{"formula": "MgCd2BeSe4", "sg": "Pm", "xc": "LDA", "remark": "doubtful: it includes the strain energy of another functional's geometry", "ΔE_f [eV/atom]": -0.71}